Computed values

harmonic transition-state theory on optB88-vdW//rev-vdW-DF2 run on reaction Ti(N(CH3)2)(NH3)(Cp)* → Ti(NH3)(Cp)* + N(CH3)2* on N/Ti-terminated TiN(100) (remark: the same calculation in rev-vdW-DF2 missed its lab check on barriers; a lower path, on which other bonds change too, may exist) finished: log₁₀ of the forward rate constant kf (s⁻¹) at 200 °C = -1.4, log₁₀ of the forward rate constant kf (s⁻¹) at 300 °C = 1.2, log₁₀ of the forward rate constant kf (s⁻¹) at 400 °C = 2.9, log10(k_rev/s⁻¹) at 300 °C, per site at unit coverages = 7.3
harmonic transition-state theory on optB88-vdW//rev-vdW-DF2 run on reaction Ru(C6H6)(chd)* → Ru(C6H6)* + chd* on Ru(0001) precovered with 10.1 H per nm², 1.59 nm² cell, chd: 1,3-cyclohexadiene (remark: the same calculation in rev-vdW-DF2 missed its lab check on clean surfaces' barriers; the search may have missed a lower arrangement of the layer; only an estimate, as no saddle converged; may be too fast, as any rise to the separated fragments isn't counted) finished: log₁₀ of the forward rate constant kf (s⁻¹) at 200 °C = -39.7, log₁₀ of the forward rate constant kf (s⁻¹) at 300 °C = -30.3, log₁₀ of the forward rate constant kf (s⁻¹) at 400 °C = -23.7, log₁₀ of the reaction probability per gas-surface collision at 300 °C, without blocking by the layer = -36.1
harmonic transition-state theory on rev-vdW-DF2 run on H-elimination step cyclo[CH2CH2CH2CH2CHCH]* → cyclo[CH2CH2CH2CHCHCH]* + H* on an Mo(111) slab (remark: this method missed its lab check on barriers) finished: log₁₀ of the forward rate constant kf (s⁻¹) at 200 °C = 11.1, log₁₀ of the forward rate constant kf (s⁻¹) at 300 °C = 11.5, log₁₀ of the forward rate constant kf (s⁻¹) at 400 °C = 11.8, log10(k_rev/s⁻¹) at 300 °C, per site at unit coverages = 7.5, reactive sticking coefficient at 300 °C (log10) = 0.0
harmonic transition-state theory on optB88-vdW//rev-vdW-DF2 run on reaction Al(hfac)* → Al* + hfac* on Rh(211), hfac: hexafluoroacetylacetonate (remark: the same calculation in rev-vdW-DF2 missed its lab check on barriers; a much lower path may exist) finished: log₁₀ of the forward rate constant kf (s⁻¹) at 200 °C = -3.8, log₁₀ of the forward rate constant kf (s⁻¹) at 300 °C = -0.7, log₁₀ of the forward rate constant kf (s⁻¹) at 400 °C = 1.5, log10(k_rev/s⁻¹) at 300 °C, per site at unit coverages = 9.4
harmonic transition-state theory on RPBE//rev-vdW-DF2 run on reaction Mo((CH3)3CN)2* → Mo((CH3)3CN)* + (CH3)3CN* on Si-terminated Mo3Si(110) finished: log₁₀ of the forward rate constant kf (s⁻¹) at 200 °C = -3.7, log₁₀ of the forward rate constant kf (s⁻¹) at 300 °C = -0.9, log₁₀ of the forward rate constant kf (s⁻¹) at 400 °C = 1.0, log10(k_rev/s⁻¹) at 300 °C, per site at unit coverages = 4.2
harmonic transition-state theory on RPBE//rev-vdW-DF2 run on CH2NC(CH3)NC* → CHNC(CH3)NC* + H* on Co/Si-terminated CoSi(100) finished: log₁₀ of the forward rate constant kf (s⁻¹) at 200 °C = 3.8, log₁₀ of the forward rate constant kf (s⁻¹) at 300 °C = 5.4, log₁₀ of the forward rate constant kf (s⁻¹) at 400 °C = 6.6, log10(k_rev/s⁻¹) at 300 °C, per site at unit coverages = 9.1
harmonic transition-state theory on rev-vdW-DF2 run on Ta(NH)I4* → TaNI4* + H* on the N-terminated ε-TaN(10-11) surface (remark: this method missed its lab check on barriers; only an estimate, as no saddle converged; further bonds break past the saddle) finished: log₁₀ of the forward rate constant kf (s⁻¹) at 200 °C = 7.1, log₁₀ of the forward rate constant kf (s⁻¹) at 300 °C = 8.2, log₁₀ of the forward rate constant kf (s⁻¹) at 400 °C = 9.0, log10(k_rev/s⁻¹) at 300 °C, per site at unit coverages = -0.5
harmonic transition-state theory on optB88-vdW//rev-vdW-DF2 run on elementary step NH* + O* → OH* + N* on TaSi2(10-12) with Si termination (remark: the same calculation in rev-vdW-DF2 missed its lab check on barriers; the surface itself rearranges) finished: log10 of the forward rate coefficient in s⁻¹ per surface site at 200 °C, for unit coverages of the reactants = 0.2, log10 of the forward rate coefficient in s⁻¹ per surface site at 300 °C, for unit coverages of the reactants = 2.4, log10 of the forward rate coefficient in s⁻¹ per surface site at 400 °C, for unit coverages of the reactants = 4.0, log10(k_rev/s⁻¹) at 300 °C, per site at unit coverages = 11.2
harmonic transition-state theory on rev-vdW-DF2 run on reaction cyclo[CCCHCHCH]* → CCHCHCHC* on Ru/Si-terminated CsCl-type RuSi(110) (remark: this method missed its lab check on barriers) finished: log₁₀ of the forward rate constant kf (s⁻¹) at 200 °C = 4.6, log₁₀ of the forward rate constant kf (s⁻¹) at 300 °C = 6.1, log₁₀ of the forward rate constant kf (s⁻¹) at 400 °C = 7.2, log10 of the reverse rate coefficient in s⁻¹ at 300 °C = 5.7
harmonic transition-state theory on r2SCAN+rVV10//rev-vdW-DF2 run on HCHO* → HCO* + H* on Ir(211) (remark: the same calculation in rev-vdW-DF2 missed its lab check on barriers) finished: log₁₀ of the forward rate constant kf (s⁻¹) at 200 °C = 12.9, log₁₀ of the forward rate constant kf (s⁻¹) at 300 °C = 12.9, log₁₀ of the forward rate constant kf (s⁻¹) at 400 °C = 12.9, log10(k_rev/s⁻¹) at 300 °C, per site at unit coverages = 5.0, reactive sticking coefficient at 300 °C (log10) = 0.0
harmonic transition-state theory on r2SCAN+rVV10//rev-vdW-DF2 run on CH2OH* → CHOH* + H* on the Al-terminated Al3Ta(110) surface (remark: the same calculation in rev-vdW-DF2 missed its lab check on barriers) finished: log₁₀ of the forward rate constant kf (s⁻¹) at 200 °C = -2.7, log₁₀ of the forward rate constant kf (s⁻¹) at 300 °C = 0.0, log₁₀ of the forward rate constant kf (s⁻¹) at 400 °C = 1.9, log10(k_rev/s⁻¹) at 300 °C, per site at unit coverages = 9.0
harmonic transition-state theory on optB88-vdW//rev-vdW-DF2 run on splitting of chemisorbed BBB into adsorbed B2 and a boron adatom on Al-terminated θ-CuAl2(001) (remark: the same calculation in rev-vdW-DF2 missed its lab check on barriers; the saddle has no imaginary mode on a rigid slab) finished: log₁₀ of the forward rate constant kf (s⁻¹) at 200 °C = 5.7, log₁₀ of the forward rate constant kf (s⁻¹) at 300 °C = 7.0, log₁₀ of the forward rate constant kf (s⁻¹) at 400 °C = 7.9, log10(k_rev/s⁻¹) at 300 °C, per site at unit coverages = 8.2
harmonic transition-state theory on optB88-vdW//rev-vdW-DF2 run on reaction Al(CH3CH(CH2)CH3)(CH2CHCH2)* → Al(CH3CH(CH2)CH3)* + CH2CHCH2* on Al/Co-terminated CoAl(110) (remark: the same calculation in rev-vdW-DF2 missed its lab check on barriers) finished: log₁₀ of the forward rate constant kf (s⁻¹) at 200 °C = 11.4, log₁₀ of the forward rate constant kf (s⁻¹) at 300 °C = 11.7, log₁₀ of the forward rate constant kf (s⁻¹) at 400 °C = 11.9, log10(k_rev/s⁻¹) at 300 °C, per site at unit coverages = 9.1
harmonic transition-state theory on r2SCAN+rVV10//rev-vdW-DF2 run on reaction SiCl* → Cl* + Si* on Si-terminated tetragonal MoSi2(112) precovered with 4.8 Si per nm², slab cell with a surface area of 1.24 nm² (remark: the same calculation in rev-vdW-DF2 missed its lab check on clean surfaces' barriers; the barrier may be far too high, as the path may not begin at the reactant's lowest pose; the surface itself rearranges; a lower path, on which other bonds change too, may exist) finished: log₁₀ of the forward rate constant kf (s⁻¹) at 200 °C = -0.3, log₁₀ of the forward rate constant kf (s⁻¹) at 300 °C = 2.0, log₁₀ of the forward rate constant kf (s⁻¹) at 400 °C = 3.6
harmonic transition-state theory on r2SCAN+rVV10//rev-vdW-DF2 run on elementary step SiClF* + * → SiF* + Cl* on tetragonal WSi2(112) with Si termination (remark: the same calculation in rev-vdW-DF2 missed its lab check on barriers) finished: log₁₀ of the forward rate constant kf (s⁻¹) at 200 °C = 8.6, log₁₀ of the forward rate constant kf (s⁻¹) at 300 °C = 9.3, log₁₀ of the forward rate constant kf (s⁻¹) at 400 °C = 9.8
harmonic transition-state theory on r2SCAN+rVV10//rev-vdW-DF2 run on SiFI3* → SiI3* + F* on the Si-terminated NbSi2(10-12) surface (remark: the same calculation in rev-vdW-DF2 missed its lab check on barriers; the path may rise further; only an estimate, as no saddle converged) finished: log₁₀ of the forward rate constant kf (s⁻¹) at 200 °C = 8.5, log₁₀ of the forward rate constant kf (s⁻¹) at 300 °C = 9.2, log₁₀ of the forward rate constant kf (s⁻¹) at 400 °C = 9.7, log10(k_rev/s⁻¹) at 300 °C, per site at unit coverages = 1.2, reactive sticking coefficient at 300 °C (log10) = -2.1